Computed values

r2SCAN+rVV10 run on SnS-type single-layer SnGeSSe (top sublayer Ge + S, bottom sublayer Sn + Se), single-domain polarization reversal in a frozen cell, reaction coordinate s = path length in all-atom coordinates (remark: not checked against measurements) finished: energy at a distance of 0.2 Å along the path minus the initial energy = 59.1 meV per 4-atom cell, energy at a distance of 0.48 Å along the path minus the initial energy = 171.1 meV per 4-atom cell, energy at a distance of 0.72 Å along the path minus the initial energy = 274.0 meV per 4-atom cell, energy at a distance of 0.93 Å along the path minus the initial energy = 416.1 meV per 4-atom cell, energy at a distance of 1.16 Å along the path minus the initial energy = 514.8 meV per 4-atom cell, energy at a distance of 1.37 Å along the path minus the initial energy = 407.8 meV per 4-atom cell
ωB97X-D3(BJ) run on gas-phase ligand-exchange reaction SnCl2 + Ga(CH3)3 → Sn(CH3)Cl + Ga(CH3)2Cl finished: Sn-C distance (new bond, first product) = 2.16 Å, Sn–C Mayer bond order in the first product (new bond) = 1.05, Hirshfeld charge of Sn in the first product = 0.42 e, Ga–Cl internuclear separation for the new bond in the second-listed product = 2.17 Å, Mayer bond order of the new Ga-Cl bond in the second product = 1.04, Hirshfeld atomic charge of Ga in the second reaction product = 0.53 e